DFT results

BaSrNb2O6 in P4/mmm, neutral Sr interstitial, 30-atom cell by r²SCAN => near-Fermi-level density of states (DOS, window half-width ≈ 0.4 eV) 0.264 states/eV per atom
ordered Zr0.5Ti0.5Se2 in P2/m, no. 10, La at the Zr position (La_Zr), under +2.4% of biaxial strain in the (100) plane, 1 in 4 by r²SCAN => near-Fermi-level density of states (DOS, window half-width ≈ 0.4 eV) 0.178 states/eV per atom
SnPb3Si4C5Ge3 in Pm, no. 6 by LDA => near-Fermi-level density of states (DOS, window half-width ≈ 0.4 eV) 0.203 states/eV per atom
Si5C in I-4m2, no. 119, neutral Si vacancy (V_Si) (site 2 of 3), 54-atom cell by r²SCAN+D4 => near-Fermi-level density of states (DOS, window half-width ≈ 0.4 eV) 0.075 states/eV per atom
ordered NiPt2Ge0.5Si2.5 in Pm, no. 6 by LDA => near-Fermi-level density of states (DOS, window half-width ≈ 0.4 eV) 0.257 states/eV per atom
Ge7C in P3m1, neutral C vacancy, 32-atom cell by r²SCAN => near-Fermi-level density of states (DOS, window half-width ≈ 0.4 eV) 0.149 states/eV per atom
HfZrTiN3 in P3m1, no. 156, Sc at the Zr position (Sc_Zr), 11.1% Sc by r²SCAN+D3(BJ)-ATM => near-Fermi-level density of states (DOS, window half-width ≈ 0.4 eV) 0.325 states/eV per atom
ordered Hf0.5Zr0.5Si0.5Ge0.5 in Pmn21, no. 31 by r²SCAN => near-Fermi-level density of states (DOS, window half-width ≈ 0.4 eV) 0.252 states/eV per atom
HfZrCN in R3m, no. 160, O at the N position (O_N), 25% O by GGA-PBEsol => near-Fermi-level density of states (DOS, window half-width ≈ 0.4 eV) 0.246 states/eV per atom
Li2FeCoP2 in P-4m2 by GGA-PBE => near-Fermi-level density of states (DOS, window half-width ≈ 0.4 eV) 0.314 states/eV per atom
ZrTaB2 in R-3m, no. 166, neutral Zr on the Ta site (Zr_Ta), 28-atom cell by GGA-PBE => near-Fermi-level density of states (DOS, window half-width ≈ 0.4 eV) 0.370 states/eV per atom
BaTaAu4Al4 in P4mm, no. 99, neutral Au vacancy (V_Au) (site 1 of 3), 30-atom cell by vdW-DF-C09 => near-Fermi-level density of states (DOS, window half-width ≈ 0.4 eV) 0.450 states/eV per atom
Pt2HgSe3 in P-3m1 by r²SCAN => near-Fermi-level density of states (DOS, window half-width ≈ 0.4 eV) 0.165 states/eV per atom
Ti3AlN4 in P-43m, neutral Ti-on-Al antisite, 32-atom cell by LDA => near-Fermi-level density of states (DOS, window half-width ≈ 0.4 eV) 0.499 states/eV per atom
CaMgHf2P4 in P4/mmm, no. 123, neutral Ca on the Mg site (Ca_Mg), 64-atom cell by r²SCAN+D3(BJ) (remark: doubtful) => near-Fermi-level density of states (DOS, window half-width ≈ 0.4 eV) 0.231 states/eV per atom
SnCSi4 in Cm, no. 8 by GGA-PBE => near-Fermi-level density of states (DOS, window half-width ≈ 0.4 eV) 0.161 states/eV per atom
Co2ZrSi2 in I4/mmm, no. 139 by GGA-PBEsol => near-Fermi-level density of states (DOS, window half-width ≈ 0.4 eV) 0.565 states/eV per atom
MnTiP2 in P-3m1 by BLYP => near-Fermi-level density of states (DOS, window half-width ≈ 0.4 eV) 0.765 states/eV per atom, spin polarization ratio near the Fermi energy -13.59 %, maximum atom-resolved spin moment 2.252 μB
CsBi2 in Fd-3m, no. 227, Sb at the Bi position (Sb_Bi), 25% Sb by r²SCAN+D3(BJ) (remark: doubtful) => near-Fermi-level density of states (DOS, window half-width ≈ 0.4 eV) 0.558 states/eV per atom
ordered Hf0.25Zr0.25Ti0.5N in I-4m2, no. 119 by WC => near-Fermi-level density of states (DOS, window half-width ≈ 0.4 eV) 0.390 states/eV per atom
NbReSi in P-62m, no. 189, Ge at the Si position (Ge_Si) (6-fold site), 11.1% Ge by r²SCAN => near-Fermi-level density of states (DOS, window half-width ≈ 0.4 eV) 0.449 states/eV per atom
CuRh2S4 in I41/amd, no. 141 by PW91 (remark: doubtful) => near-Fermi-level density of states (DOS, window half-width ≈ 0.4 eV) 0.498 states/eV per atom
3R-niobium disulfide by GGA-PBE (remark: doubtful) => near-Fermi-level density of states (DOS, window half-width ≈ 0.4 eV) 0.683 states/eV per atom
La3Sn4 in P21/m, no. 11, Ga at the Sn position (Ga_Sn) (next to 7 La and 2 Sn), 1 in 16 by r²SCAN+rVV10 => near-Fermi-level density of states (DOS, window half-width ≈ 0.4 eV) 0.491 states/eV per atom